DFT results

Within r2SCAN+U, Li₂CoO₂ (space group I4₁/acd, tetragonal) is found to have a ρ of 3.57 g/cm³ and a decomposition energy (negative if stable) of 23 meV/atom.